ωB97M-V/SMD//B3LYP-D4 with no outer waters run on aqueous conversion of [Bi(C2O4)2(H2O)3]⁻ (distorted pentagonal bipyramidal, singlet, ligand bound by 4 carboxyl O) to [Bi(C2O4)2(H2O)]⁻ (square pyramidal, singlet, ligand bound by 4 carboxyl O), balanced by liquid water; ligand, in any protonation state: oxalate (remark: not checked against measurements) finished: standard Gibbs free energy change at 25 °C = -11.5 kJ mol⁻¹
DD-RSH-CAM run on rhombohedral Sb2Te3 (R-3m), interstitial Au (remark: an unsure finite-size correction; a lower state may be missing; spin-orbit coupling matters here, and is left out; less sure for a partly filled d or f shell; a charge may not be stable; this method missed its lab check) finished: transition level (-/+) above E_v = 0.24 eV, transition level (-/+) below E_c = 0.04 eV
DFT-HSE06 run on baddeleyite-type hafnium dioxide, S atom occupying an O lattice site next to a C atom occupying an O lattice site (S_O–C_O), charge state +1, total spin 1/2, O sites with CN = 3 (avg. O–Hf 2.08 Å) and CN = 3 (avg. 2.08 Å), point group ≈ C1 finished: combined contribution of all carbon atoms to the net spin magnetisation = 0.63 electrons, combined contribution of all hafnium atoms to the net spin magnetisation = 0.11 electrons, combined contribution of all oxygen atoms to the net spin magnetisation = 0.15 electrons, combined contribution of all sulfur atoms to the net spin magnetisation = 0.11 electrons
harmonic transition-state theory on optB88-vdW//rev-vdW-DF2 run on the reaction O3* → O2* + O* on Ir(211) precovered with 1.8 CH2CHCH2 per nm², 1.09 nm² cell (remark: the same calculation in rev-vdW-DF2 missed its lab check on clean surfaces' barriers; a stray imaginary mode, so a lower structure may lie near; an adsorbed state may be short-lived; it may split as it lands; no saddle, as the path falls straight to the products) finished: log10 of the forward rate constant in s⁻¹ at 200 °C = 12.2, log10 of the forward rate constant in s⁻¹ at 300 °C = 12.2, log10 of the forward rate constant in s⁻¹ at 400 °C = 12.2